| Compound | Symmetry | Theory | Remark | Result |
|---|---|---|---|---|
| hexagonal C(0001) contact on cubic ZnS(110) | - | r2SCAN+rVV10 with HSE06 band edges | this method failed a lab check: a barrier's change between two metals on one substrate | electron Schottky barrier 1.32 eV; hole Schottky barrier 2.08 eV |
| Fe3Bi on amorphous Al2O3 | - | DFT-r2SCAN | a learned potential made the glass; this method failed a lab check: effective work function on HfO₂ | effective work function 4.42 eV |
| Ge3Te2Se | P3m1 | HSE06 with spin-orbit coupling where it matters, at 300 K | - | HSE06 electron DOS mass 0.63 m_0 |
| tetragonal CuGaSe2(110) with a cubic Ir(110) overlayer | - | r2SCAN+rVV10 | this method failed a lab check: work of separation | work of separation (WoS) 2.80 J m⁻² |
| tetragonal Cu2HgSiTe4(110) with a tetragonal ZrSiSe(001) overlayer | - | r2SCAN+rVV10 | - | minimum interfacial distance 2.35 Å; interface dipole potential -0.0684 eV |
| hexagonal Mo2GaC(10-10) with an α-Al(100) overlayer | - | r2SCAN+rVV10 | - | work of separation (WoS) 2.11 J m⁻²; minimum interfacial distance 2.07 Å; junction contact potential 0.144 eV |
| AlAsP (P fraction 0.8125)/AlGaP (Al fraction 0.1875) heterojunction, strained to GaP (001) | - | HSE06 + SOC | - | conduction-band edge of the second layer above that of the first layer 0.516 eV; valence-band edge of the first layer above that of the second layer -0.313 eV; calculated energy gap of the first layer 2.03 eV; calculated energy gap of the second layer 2.23 eV |
| Hf3ZrO8 | P2 | DFT-r2SCAN | - | volume per atom 12.3 Å³ per atom |
| cubic Ge(110)/spinel ZnCr2O4(110) junction, coincidence cell 2 | - | r2SCAN+rVV10 with HSE06 band edges | - | valence-band edge of the film above that of the substrate 2.13 eV; conduction-band edge of the film above that of the substrate -1.46 eV |
| tetragonal HfO2(101) with a rhombohedral GeSb2Te4(0001) overlayer | - | r2SCAN+rVV10 | - | work of separation (WoS) 0.331 J m⁻²; minimum interfacial distance 3.23 Å; interface dipole potential -0.161 eV |
| tetragonal MgF2(100) with a tetragonal NbO2(100) overlayer | - | r2SCAN+rVV10 | - | work of separation (WoS) 0.921 J m⁻²; minimum interfacial distance 1.96 Å; interface dipole potential -0.549 eV |
| cubic BaS(100) with a MoSi2-type OsAl2(001) overlayer | - | r2SCAN+rVV10 | - | work of separation (WoS) 0.827 J m⁻²; minimum interfacial distance 2.49 Å; interface dipole potential 1.49 eV |